Simulation summary

ZnBeTe2 (space group I-42d), temperature: 900, bands: hse06, carriers: electrons, doping: 19 | AMSET without the carriers' screening of phonons (r2SCAN's bands fitted to HSE06's, with spin-orbit coupling) | S (AMSET, ne = 10¹⁹ cm⁻³, T = 900 K): -467 μV/K | peak n-type thermoelectric power factor S²σ at 900 K from AMSET: 51.4 μW/(cm K²) | maximum n-type power factor along the best axis at 900 K (AMSET): 56.2 μW/(cm K²) | thermoelectric power factor (PF) anisotropy ratio, best/worst axis, with electron doping optimised for the best axis (AMSET, T = 900 K): 1.3 | maximum figure of merit zT under electron doping at 900 K using an assumed lattice thermal conductivity: 1.37